Calculations on Mg₄Pd₃Pt₅Zr₄ (#8) with LDA (remark: doubtful: it includes the strain energy of another functional's geometry) yield a MgZrPd₂–MgZrPt₂ mixing energy (P63/mmc endmembers as reference) of -14.86 meV/atom.